Simulation summary

| crystal | method | result |
|---|---|---|
| PtIn2(111) on a MoP(10-10) substrate | r²SCAN+rVV10 | separation work 1.49 J m-2; shortest nearest-neighbour distance across the interface 2.49 Å; contact potential difference Φ(PtIn2) − Φ(MoP) -1.14 eV |
| CaO(100) on a BiOF(001) substrate | r²SCAN+rVV10 | separation work 0.624 J m-2; shortest nearest-neighbour distance across the interface 2.34 Å; interface dipole potential step ΔV -1.23 eV |